Calculated properties

amorphous InGaZnO4 of low density (5.53 g/cm³), Zn atom (bonded to 4 O; to 5 O without the defect; 3.58 Å from the defect) at interstitial H (charge -1; as a hydroxyl; nearest metals Ga at 2.3 Å, Zn at 2.4 Å, Zn at 2.7 Å, Ga at 2.8 Å and In at 2.9 Å) by r²SCAN (remark: not checked against measurements; a learned potential made the glass; metals trap two of the electrons, and in HSE06 such forms are almost never as stable as charge +1; without the cell's charged background, about 0.2 eV higher per unit of positive charge; with the core hole its sign may differ) → initial-state Zn 1s binding energy relative to the average for zinc in the defect-free film 0.50 eV, initial-state Zn 1s core-level binding energy shift relative to the same atom in the defect-free structure 0.49 eV